Calculated properties

Calculations on Mg on Si's site next to Si on N's site in beta-Si3N4 (space group P63/m) (on the N site with 3 Si neighbours at a mean 1.74 Å, net spin 1 μB at charge +2 and 0 μB at charge +1, in a metastable form at charge +1) with HISS (remark: it has rearranged away from the named sites; a lower electronic state was found; such values missed their lab check) yield an emission width at 0 K (electron capture at charge +2) of 0.50 eV and an emission width at 0 K (hole capture at charge +1) of 0.56 eV.
With DD-r2SCAN, we obtain for nickel incorporated on the yttrium sublattice (Ni(Y)) in bixbyite yttria (Y site with O coordination number 6 and average bond distance 2.28 Å, supercell moment 2 μB for charge -1, 1 μB for charge -2, metastable atomic arrangement for charge -1) (remark: one vibration describes it poorly; the host also self-traps holes; such values missed their lab check) an emission width at 0 K (hole capture at charge -2) of 0.47 eV.
With HISS, we obtain for C on O's site in bixbyite In2O3 (space group Ia-3) (net spin 0 μB at charge +6 and 1 μB at charge +5) (remark: it has rearranged away from the named sites; one charge is never the lowest (negative U); an unsure charge correction; the host also self-traps holes; such values missed their lab check) an emission width at 0 K (hole capture at charge +5) of 0.44 eV.
Calculations on a defect pair of interstitial fluorine and substitutional platinum (F(i)–Pt(Si)) in c-silicon (total spin moment of 0 μB in the +1 charge state and 1 μB in the 0 charge state, with a metastable structure in the +1 charge state) with r²SCAN (remark: such values missed their lab check) yield an emission width at 0 K (electron capture at charge +1) of 0.10 eV and an emission width at 0 K (hole capture at charge 0) of 0.10 eV.
With HISS, we obtain for As on C's site next to interstitial H in C (space group Fd-3m) (net spin 0 μB at charge +2 and 1 μB at charge +1) (remark: the pair isn't bound at some charges; such values missed their lab check) an emission width at 0 K (electron capture at charge +2) of 1.16 eV and an emission width at 0 K (hole capture at charge +1) of 0.25 eV.
Calculations on a defect pair of an oxygen vacancy defect and yttrium incorporated on the hafnium sublattice (Vac(O)–Y(Hf)) in baddeleyite-type hafnia (O site in a shell of 3 Hf, mean radius 2.08 Å, charge states -1 and -2 with net moments of 0 μB and 1 μB respectively) with HISS (remark: the pair isn't bound at some charges; the host also self-traps holes; such values missed their lab check) yield an emission width at 0 K (hole capture at charge -2) of 0.50 eV.
Calculations on a defect pair of an oxygen vacancy defect and fluorine incorporated on the oxygen sublattice (Vac(O)–F(O)) in alpha-quartz silicon dioxide (total spin moment of 1 μB in the 0 charge state and 0 μB in the -1 charge state, with a metastable structure in the -1 charge state) with DD-r2SCAN (remark: such values missed their lab check) yield an emission width at 0 K (electron capture at charge 0) of 0.66 eV and an emission width at 0 K (hole capture at charge -1) of 0.68 eV.
Calculations on Ag on Zr's site in monoclinic ZrO2 (space group P21/c) (net spin 0 μB at charge -1 and 1 μB at charge -2) with r²SCAN (remark: the host also self-traps holes; such values missed their lab check) yield an emission width at 0 K (hole capture at charge -2) of 0.45 eV.
Calculations on Cl on C's site next to interstitial H in 4H-SiC (space group P63mc) (on the quasi-cubic site of C, net spin 1 μB at charge +1 and 0 μB at charge 0, in a metastable form at charge 0) with HISS (remark: depends on the cell's size; such values missed their lab check) yield an emission width at 0 K (hole capture at charge 0) of 0.51 eV.
With HISS, we obtain for a defect pair of phosphorus incorporated on the nitrogen sublattice and calcium incorporated on the gallium sublattice (P(N)–Ca(Ga)) in hexagonal gallium(III) nitride (total spin moment of 1 μB in the +2 charge state and 0 μB in the +1 charge state, with a metastable structure in the +2 charge state) (remark: it has rearranged away from the named sites; one charge is never the lowest (negative U); such values missed their lab check) an emission width at 0 K (electron capture at charge +2) of 0.46 eV.
With HISS, we obtain for interstitial silver (Ag(i)) in α-aluminum oxide (space group R-3c) (spin magnetic moments of 2 and 1 μB in charge states +3 and +2, respectively) (remark: the same atoms are lower as another defect; such values missed their lab check) an emission width at 0 K (electron capture at charge +3) of 0.72 eV.
Calculations on tungsten incorporated on the aluminum sublattice (W(Al)) in w-aluminum nitride (spin magnetic moments of 2 and 3 μB in charge states +1 and 0, respectively) with r²SCAN (remark: the spin is unsure; such values missed their lab check) yield an emission width at 0 K (hole capture at charge 0) of 0.48 eV.
With HISS, we obtain for Ta on Hf's site in HfZrO4 (space group Pc) (net spin 0 μB at charge -3 and 1 μB at charge -4) (remark: the host also self-traps holes; such values missed their lab check) an emission width at 0 K (hole capture at charge -4) of 0.40 eV.
With HSE, we obtain for nickel incorporated on the gallium sublattice (Ni(Ga)) in zincblende gallium antimonide (space group F-43m) (spin magnetic moments of 2 and 1 μB in charge states -1 and -2, respectively) (remark: such values missed their lab check) an emission width at 0 K (hole capture at charge -2) of 0.09 eV.
With HSE, we obtain for Ga on Si's site next to interstitial H in zinc-blende SiGe (space group F-43m) (an ordered alloy, net spin 1 μB at charge -1 and 0 μB at charge -2, in a metastable form at charge -1) (remark: one charge is never the lowest (negative U); the pair isn't bound at some charges; depends on the cell's size; such values missed their lab check) an emission width at 0 K (electron capture at charge -1) of 0.12 eV and an emission width at 0 K (hole capture at charge -2) of 0.09 eV.
With DD-r2SCAN, we obtain for Mg on B's site in h-BN (space group P63/mmc) (net spin 2 μB at charge +1 and 1 μB at charge 0) (remark: it has rearranged away from the named sites; such values missed their lab check) an emission width at 0 K (electron capture at charge +1) of 0.55 eV and an emission width at 0 K (hole capture at charge 0) of 0.50 eV.